Formula	Space group	System	Functional	Result
Ra2SO	Imm2	-	r²SCAN	direction-averaged optical dielectric constant 4.334; polarization-averaged long-wavelength refractive index 2.082
Hg3 S2 Te1	R3m	-	Stillinger-Weber (force field)	isotropic shear modulus μ (Hill approximation) 17.57 GPa; modulus of elasticity (Hill average) 47.70 GPa; stiffness matrix element C11 76.12 GPa; stiffness matrix element C12 44.33 GPa; stiffness matrix element C13 43.01 GPa; stiffness matrix element C33 90.27 GPa
AlB5N6	P3m1	+2.25% biaxial strain in the (0001) plane	PET-OMAD-S (machine-learned potential)	lattice thermal conductivity (κ_xx + κ_yy + κ_zz)/3 at 300 K 138.2 W m⁻¹ K⁻¹; κ_L (⊥ c, 300 K) 174.6 W m⁻¹ K⁻¹; c-axis lattice thermal conductivity at 300 K 65.48 W m⁻¹ K⁻¹; mean κ_lat of the monoisotopic crystal at T = 300 K 163.0 W m⁻¹ K⁻¹
F6 Ge1 Ni1	R-3	-	HISS	calculated energy band gap 7.53 eV